| compound | system | theory | remark | result |
|---|---|---|---|---|
| N2H4(ads) → NH2NH(ads) + H(ads) on the Cu(111) surface | - | optB88-vdW//rev-vdW-DF2 | the same calculation in rev-vdW-DF2 missed its lab check | activation energy from the adsorbed reactant 1.34 eV; transition-state energy referenced to the vapor-phase reactant 0.51 eV |
| gaseous Si(NC4H8) | name: (pyrrolidino)silicon | ωB97X-D3(BJ) | - | Si–N distance 1.699 Å |
| reaction H₂O₂ + GeH(OH)(GeH₃)₂ → H₂O + GeH(OOH)(GeH₃)₂ in aqueous solution | undissociated molecules at 1 mol/L in pure water, no explicit solvent | ωB97M-V/C-PCM//B3LYP-D4 | checked against only a few measurements | reaction free energy at 25 °C 5.8 kJ mol⁻¹ |
| SiO* on Si-terminated PtSi(011) (setting with b < a < c) | - | detailed balance with unit sticking on RPBE//rev-vdW-DF2 | the same calculation in rev-vdW-DF2 missed its lab check on binding energies | log10 k_des (s⁻¹) at 200 °C -4.1; log10 k_des (s⁻¹) at 300 °C -0.5; log10 k_des (s⁻¹) at 400 °C 2.0 |